HSE06 predicts that a Ru(Al) center in Al₂MgO₄ spinel has a minimum Ru–O interatomic distance in charge state -1 of 2.11 Å and a displacement of Ru from the lattice site in charge state -1 of 0.00 Å.